Calculated properties

crystal  system  method  remark  effective coordination number of Sn  greatest distance of any Sn atom from its ideal site [Å]  greatest distance of any O atom from its ideal site [Å]
(001)-oriented anatase TiO₂/SnO₂ superlattice  2 + 1 cation planes per period, cell relaxed to zero stress, I41/amd  r2SCAN+rVV10  not checked against measurements  5.8  0.00  0.15